- Nd2Rh2Pd4B in P4/mmm: r2SCAN, with independent particles film's extinction coefficient k at 365 nm 2.87, film's refractive index n at 365 nm 2.56
- YPt2Al2 in P4/nmm: r2SCAN, with independent particles film's extinction coefficient k at 365 nm 1.78, film's refractive index n at 365 nm 2.14
- SrAlSi in P-6m2: r2SCAN, with independent particles film's extinction coefficient k at 365 nm 2.15, film's refractive index n at 365 nm 3.26
- Mn3CoSi in P213: r2SCAN, with independent particles film's extinction coefficient k at 365 nm 2.88, film's refractive index n at 365 nm 2.53
- LaCu3 in Cmcm: r2SCAN, with independent particles film's extinction coefficient k at 365 nm 2.51, film's refractive index n at 365 nm 1.90
- MnFe2B4 in Immm: r2SCAN, with independent particles film's extinction coefficient k at 365 nm 2.22, film's refractive index n at 365 nm 2.65
- Ba3Mn2O8 in R-3m: r2SCAN with the gap of HSE06, with independent particles film's extinction coefficient k at 365 nm 0.00, film's refractive index n at 365 nm 2.23
- Y2AsS in R-3m: r2SCAN, with independent particles film's extinction coefficient k at 365 nm 1.23, film's refractive index n at 365 nm 2.70
- hexagonal V2N: r2SCAN, with independent particles film's extinction coefficient k at 365 nm 3.15, film's refractive index n at 365 nm 2.39
- Ca2Pd4In3 in Cmce: r2SCAN, with independent particles film's extinction coefficient k at 365 nm 2.14, film's refractive index n at 365 nm 1.49
- geikielite (MgTiO3): r2SCAN+U with the gap of HSE06, with independent particles film's extinction coefficient k at 365 nm 0.00, film's refractive index n at 365 nm 2.20
- Au2V2O7 in C2/c: r2SCAN+U with the gap of HSE06, with independent particles film's extinction coefficient k at 365 nm 0.39, film's refractive index n at 365 nm 2.03
- Ti2MoCu in P4/mmm: r2SCAN, with independent particles film's extinction coefficient k at 365 nm 2.94, film's refractive index n at 365 nm 2.85
- Sc2CoGe2 in P4/mbm: r2SCAN, with independent particles film's extinction coefficient k at 365 nm 2.27, film's refractive index n at 365 nm 2.73
- Ho4PS3 in I4/mmm: r2SCAN, with independent particles film's extinction coefficient k at 365 nm 0.68, film's refractive index n at 365 nm 2.18
- Zr3ZnN in Cmcm: r2SCAN, with independent particles film's extinction coefficient k at 365 nm 2.23, film's refractive index n at 365 nm 2.45
- Ba2GdCu3O6 in P4/mmm: r2SCAN+U with the gap of HSE06, with independent particles film's extinction coefficient k at 365 nm 0.14, film's refractive index n at 365 nm 2.69
- TiTe5 in Cmcm: r2SCAN, with independent particles film's extinction coefficient k at 365 nm 2.49, film's refractive index n at 365 nm 2.44
- PuIn2Bi in P4/mmm: r2SCAN, with independent particles film's extinction coefficient k at 365 nm 3.09, film's refractive index n at 365 nm 1.86
- Ti8C4N3 in C2/m: r2SCAN, with independent particles film's extinction coefficient k at 365 nm 2.08, film's refractive index n at 365 nm 2.99
- MgAg3In3 in R-3: r2SCAN, with independent particles film's extinction coefficient k at 365 nm 3.32, film's refractive index n at 365 nm 1.28
- Pt2Cu in P-3m1: r2SCAN, with independent particles film's extinction coefficient k at 365 nm 2.82, film's refractive index n at 365 nm 1.54
- InZr4N3 in P63/mmc: r2SCAN, with independent particles film's extinction coefficient k at 365 nm 2.12, film's refractive index n at 365 nm 1.61
- PaSc3Ru3 in R3m: r2SCAN, with independent particles film's extinction coefficient k at 365 nm 3.09, film's refractive index n at 365 nm 3.24
- Tl3AsO4 in P63: r2SCAN with the gap of HSE06, with independent particles film's extinction coefficient k at 365 nm 0.00, film's refractive index n at 365 nm 2.43
- ScFeB4 in Pbam: r2SCAN, with independent particles film's extinction coefficient k at 365 nm 2.33, film's refractive index n at 365 nm 2.95
- BaTb2Se4 in Pnma: r2SCAN with the gap of HSE06, with independent particles film's extinction coefficient k at 365 nm 0.28, film's refractive index n at 365 nm 3.31
- Pm6HgS4 in Cmcm: r2SCAN, with independent particles film's extinction coefficient k at 365 nm 1.49, film's refractive index n at 365 nm 1.62
- Sc4SbTe3 in I4/mmm: r2SCAN, with independent particles film's extinction coefficient k at 365 nm 1.44, film's refractive index n at 365 nm 2.76
- GdCuSb2 in P4/nmm: r2SCAN, with independent particles film's extinction coefficient k at 365 nm 2.82, film's refractive index n at 365 nm 2.71
- Sr2GaIrO6 in C2/m: r2SCAN, with independent particles film's extinction coefficient k at 365 nm 0.49, film's refractive index n at 365 nm 1.88
- O'3-NaNiO2: r2SCAN+U with the gap of HSE06, with independent particles film's extinction coefficient k at 365 nm 0.17, film's refractive index n at 365 nm 2.67